Computed values

| compound | case | functional | shortest bond distance around Si at the energetically preferred domain-wall site [Å] | AIM charge of Si (Bader partitioning) at its optimal site at the domain wall [e] | distance from Si to its nearest bonded neighbor in the preferred domain [Å] | Bader charge of Si in its preferred domain [e] |
|---|---|---|---|---|---|---|
| Si dopant on the Ga sublattice at the (11-20)-plane 180° domain wall in wurtzite GaN | defect in the +1 charge state, armchair inversion domain wall, 1 defect/114 Å² of wall | r2SCAN+rVV10 | 1.75 | 3.15 | 1.78 | 3.14 |